Calculations on substitutional W on an Ga site with added H near the amorphous SiO2/amorphous InGaZnO4 interface (2.7 Å into the amorphous InGaZnO4 from interface 1) with TASK (remark: one site in one model; shallow levels aren't counted; the passivant doesn't stay bonded at the defect; includes a wider rearrangement of the stack; its depth differs with its charge) yield a lowest-formation-energy charge state with the Fermi level at the valence band edge of amorphous InGaZnO4 of 4 e and a most stable charge state when EF lies at the CBM of a-InGaZnO4 of 1 e.